1. antifluorite K2ReCl6, uniaxial ε_[001] = +3%, ε⊥ = 0: HSE06 (remark: not the ground state) calculated energy gap 2.8 eV
2. K4ThS4 in C2/m: SCAN calculated energy gap 2.4 eV